Computed values

crystal  method  remark  result
a-Se-Si-Ge (33 at.% Si and 5 at.% Ge, balance Se)  DFT-r2SCAN  a learned potential made the glass  static dielectric constant 6.92
a-Zr-N-Cu-Hf (25 at.% N, 22 at.% Cu and 19 at.% Hf, balance Zr)  DFT-r2SCAN  a learned potential made the glass  density 8.752 g/cm³; mean coordination 10.6; mean bond length 2.806 Å; formation energy -0.832 eV/atom
amorphous Ni63Si20B17  DFT-r2SCAN  a learned potential made the glass  density 7.349 g/cm³; mean coordination 11.4; mean bond length 2.392 Å; formation energy -0.296 eV/atom
Co-Fe-Ta-Ga metallic glass (36 at.% Fe, 20 at.% Ta and 8 at.% Ga, balance Co)  DFT-r2SCAN  a learned potential made the glass  density 10.68 g/cm³; mean coordination 12.5; mean bond length 2.646 Å; formation energy 0.0408 eV/atom